Computed values

At the r2SCAN level, Ga2ZnHf(2 1 1) [P4/mmm, tetragonal] shows a work function φ of 4.11 eV.
According to r2SCAN, GaY2Li3N4 [P-3m1, trigonal] has a formation energy of -1.13 eV/atom.
According to Boltzmann equation in the hybrid HSE06, AlGaHgSiAs4 [Pc, monoclinic] has a κ_C/(κ_P + κ_C) at room temperature (phonon BTE, HSE06) of 1.33 %, a ratio of κ_L along the most conductive direction to that along the least conductive at room temperature (Boltzmann transport, HSE06) of 1.32, a smallest eigenvalue of κ_lat (HSE06, phonon BTE, T = 300 K) of 5.56 W/(m·K), a mean frequency-normalised phonon linewidth at room temperature from HSE06 Boltzmann transport of 0.84 %, an average lattice thermal conductivity at room temperature from the Boltzmann transport equation (HSE06) of 6.35 W/(m·K) and a HSE06 mean lattice thermal conductivity κ_lat at room temperature including boundary scattering in 50 nm grains of 1.9 W/(m·K).
At the r²SCAN, quasi-harmonic to first order level, PtYSbO6 [P312, trigonal] shows a r²SCAN orientation-averaged coefficient of linear thermal expansion at room temperature of 4.0 ×10⁻⁶ K⁻¹, a mean linear CTE (300–1000 K, r2SCAN) of 5.2 ×10⁻⁶ K⁻¹, a mode-averaged Grüneisen parameter at room temperature calculated with the r²SCAN functional of 0.78 and a r2SCAN thermal pressure coefficient at room temperature of 1.86 MPa/K.
According to the Boltzmann equation for a metal (r²SCAN, scaled by Ziman's formula, with PBEsol's spin-orbit correction), hcp Hf [P63/mmc] has a ρ_ph(77 K) from Ziman's formula (r2SCAN, with any SOC correction) of 6.26 uOhm cm.
According to r2SCAN, ZrPd2Pt [Cmcm] has a net magnetization of 0.00 μB/atom.
At the r2SCAN level, OsNiNb [Pnma, orthorhombic] shows a formation energy of -0.20 eV/atom.
At the r2SCAN level, Ga2NbLi [P4/mmm, tetragonal] shows a volume of 15.0 Å³ per atom.